First-principles data

When GaMo<sub>3</sub>O<sub>6</sub> in R3, rhombohedral is calculated with r2SCAN, the V/N is 12 Å³ per atom.
We ran r2SCANh on K<sub>2</sub>NaCr<sub>3</sub>H<sub>12</sub> in C2/c, monoclinic and found that its heat of formation is -0.2 eV atom⁻¹.